DFT results

Compound & Case & Theory & Remark & Result \\
\hline
near-interface oxygen vacancy in a-Al2O3/a-In3GaZn2O8 & 1.3 Å into the amorphous In3GaZn2O8 from interface 1 & TASK & one site in one model; shallow levels aren't counted; a nearby site is lower; a lower state of another sort isn't counted; a lower structure may be missing & stable charge state q at E_F = E_V (amorphous In3GaZn2O8) 2 e; stable charge state with the Fermi level at the conduction band minimum of a-In3GaZn2O8 0.00 e \\
[Ge(OH)5]⁻ + C2H5NO2 = [Ge(C2H4NO2)(OH)4]⁻ + H2O (aqueous) & ligand, in any protonation state: glycinate & ωB97M-V/C-PCM//B3LYP-D4 with no outer waters & not checked against measurements, and ωB97M-V/SMD's mean absolute error on binding constants is 8.1 log units & log10 equilibrium constant (25 °C) 6.3 \\
La-substituted Pbca HfO2 (antipolar orthorhombic), La/(all cations) = 18.8%, compensating O vacancy site fraction = 4.69% & stress-free, one quasi-random Hf26La6O61 cell & r2SCAN & not checked against measurements; the polar phase is strongly distorted; the antipolar phase is strongly distorted & ΔE vs. Pca2_1 -26.9 meV per formula unit \\
gaseous COBr2 & name: carbonyl bromide & ωB97M-V//ωB97X-D3(BJ) & - & bromine 4p content of the orbital vacated by vertical electron removal 95 %; oxygen 2p content of the orbital vacated by vertical electron removal 4 %; RMS radius of the vertically ionized orbital 2.0 Å \\